Calculated properties

## (100) HfF4, reaction Hf* + 4 F* + CH3COOH(g) → Hf vacancy + HfF3(CH3COO)(g) + HF(g) at a top Hf atom (originally bonded to 6 F), periodic surface cell, 1.52 nm² in area
ωB97M-V//r2SCAN+rVV10 results
remark: r2SCAN+rVV10 missed its lab check on which materials etch
overall reaction energy per atom removed: 3.72 eV

## amorphous AlF3, reaction Al* + 3 F* + 3 Hacac(g) → Al vacancy + Al(acac)3(g) + 3 HF(g) at a top Al atom (originally bonded to 5 F), periodic surface cell, 1.39 nm² in area
ωB97M-V//r2SCAN+rVV10 results
remark: r2SCAN+rVV10 missed its lab check on which materials etch; one site of one small amorphous model
overall reaction energy per atom removed: 2.86 eV

## (110) ZnF2, reaction Zn* + 2 F* + 2 SiCl4(g) → Zn vacancy + ZnCl2(g) + 2 SiFCl3(g) at a top Zn atom (originally bonded to 5 F), periodic surface cell, 1.65 nm² in area
ωB97M-V//r2SCAN+rVV10 results
remark: r2SCAN+rVV10 missed its lab check on which materials etch
overall reaction energy per atom removed: 1.46 eV

## fluorinated α-Al2O3(0001), with 15.3 F per nm², reaction Al* + 3 F* + 2 Sn(acac)2(g) → Al vacancy + AlF(acac)2(g) + 2 SnF(acac)(g) at a top Al atom (originally bonded to 3 O and 3 F), 1.37 nm² cell
ωB97M-V//r2SCAN+rVV10 results
remark: r2SCAN+rVV10 missed its lab check on which materials etch
overall reaction energy per atom removed: 3.19 eV

## sixfold-coordinated site on ScF3(100), reaction Sc* + 3 F* + Sn(acac)2(g) → Sc vacancy + ScF2(acac)(g) + SnF(acac)(g) at a top Sc atom (originally bonded to 6 F), periodic surface cell, 1.62 nm² in area
r2SCAN+rVV10 results
remark: this method missed its lab check on which materials etch; includes a rearrangement of the surface; the vacancy's form may be peculiar to r2SCAN+rVV10
overall reaction energy per atom removed: 3.44 eV

## clean β-Ga2O3(010), reaction Ga* + 3 H(Me2amd)(g) → Ga vacancy holding 3 H + Ga(Me2amd)3(g) (Me2amd = N,N'-dimethylacetamidinate) at a top Ga atom (originally bonded to 3 O), periodic surface cell, 1.37 nm² in area
rev-vdW-DF2//r2SCAN+rVV10 results
remark: r2SCAN+rVV10 missed its lab check on which materials etch; the surface is metastable, as it has a lower form
overall reaction energy per atom removed: -2.50 eV

## beta-ZrF4 (100), reaction Zr* + 4 F* + 2 Hdmae(g) → Zr vacancy + ZrF2(dmae)2(g) + 2 HF(g) (dmae = 2-dimethylaminoethoxide) at a top Zr atom (originally bonded to 6 F), periodic surface cell, 1.54 nm² in area
RPBE//r2SCAN+rVV10 results
remark: r2SCAN+rVV10 missed its lab check on which materials etch
overall reaction energy per atom removed: 1.40 eV

## bixbyite-structure Y2O3(111) fluorinated to 3.1 F per nm², reaction Y* + 3 F* + Hhfac(g) → Y vacancy + YF2(hfac)(g) + HF(g) at a top Y atom (originally bonded to 3 O and 3 F), periodic surface cell, 1.94 nm² in area
r2SCAN+rVV10 results
remark: this method missed its lab check on which materials etch
overall reaction energy per atom removed: 7.93 eV

## fluorinated (10-10)-oriented wurtzite ZnO, fluorine areal density 11.9×10¹⁴ cm⁻², reaction Zn* + 2 F* + 2 Ga(NMe2)3(g) → Zn vacancy + Zn(NMe2)2(g) + 2 GaF(NMe2)2(g) at a top Zn atom (originally bonded to 4 F and 1 O), periodic surface cell, 1.34 nm² in area
r2SCAN+rVV10 results
remark: this method missed its lab check on which materials etch; the last uptake includes an O atom's return to its site; the surface is metastable, as it has a lower form
overall reaction energy per atom removed: 2.53 eV

## (110) NiF2, reaction Ni* + 2 F* + 2 Hacac(g) → Ni vacancy + Ni(acac)2(g) + 2 HF(g) at a top Ni atom (originally bonded to 5 F), periodic surface cell, 1.20 nm² in area
ωB97M-V//r2SCAN+rVV10 results
remark: r2SCAN+rVV10 missed its lab check on which materials etch; another spin state is close in energy
overall reaction energy per atom removed: 4.03 eV

## fluorinated rutile SnO2(110) surface with F coverage of 9.3 nm⁻², reaction Sn* + 4 F* + H2(g) → Sn vacancy + SnHF3(g) + HF(g) at a top Sn atom (originally bonded to 5 O and 1 F), periodic surface cell, 1.29 nm² in area
rev-vdW-DF2//r2SCAN+rVV10 results
remark: r2SCAN+rVV10 missed its lab check on which materials etch; sensitive to the slab's thickness
overall reaction energy per atom removed: 4.76 eV

## NiCl2(10-14), reaction Ni* + 2 Cl* + CF3COOH(g) → Ni vacancy + NiCl(CF3COO)(g) + HCl(g) at a top Ni atom (originally bonded to 5 Cl), 1.44 nm² cell
r2SCAN+rVV10 results
remark: this method missed its lab check on which materials etch
overall reaction energy per atom removed: 3.68 eV

## amorphous AlOF, reaction Al* + 3 F* + Ga(NMe2)3(g) → Al vacancy + AlF2(NMe2)(g) + GaF(NMe2)2(g) at a top Al atom (originally bonded to 4 F and 2 O), with surface reconstruction, 1.39 nm² surface cell
ωB97M-V//r2SCAN+rVV10 results
remark: r2SCAN+rVV10 missed its lab check on which materials etch; one site of one small amorphous model
overall reaction energy per atom removed: 5.56 eV

## (001) SnF4, reaction Sn* + 4 F* + CH4(g) → Sn vacancy + SnF3(CH3)(g) + HF(g) at a top Sn atom (originally bonded to 6 F), periodic surface cell, 1.65 nm² in area
RPBE//r2SCAN+rVV10 results
remark: r2SCAN+rVV10 missed its lab check on which materials etch
overall reaction energy per atom removed: 1.73 eV

## amorphous HfO2 with 6.7 F/nm², reaction Hf* + 4 F* + SiBr4(g) → Hf vacancy + HfF3Br(g) + SiFBr3(g) at a top Hf atom (originally bonded to 5 F and 1 O), periodic surface cell, 1.19 nm² in area
rev-vdW-DF2//r2SCAN+rVV10 results
remark: r2SCAN+rVV10 missed its lab check on which materials etch; one patch of a glass that a learned potential made; the surface is metastable, as it has a lower form
overall reaction energy per atom removed: 3.14 eV

## fluorinated (-111) surface of monoclinic ZrO2 with 18.0 F atoms per nm², reaction Zr* + 4 F* + 2 HI(g) → Zr vacancy + ZrF2I2(g) + 2 HF(g) at a top Zr atom (originally bonded to already come out onto the surface, 6.4 Å from its site, and has 6 F), with surface reconstruction, 1.33 nm² surface cell
r2SCAN+rVV10 results
remark: this method missed its lab check on which materials etch; the surface has many rebuilt forms, and lower ones may exist; the surface is metastable, as it has a lower form
overall reaction energy per atom removed: 3.13 eV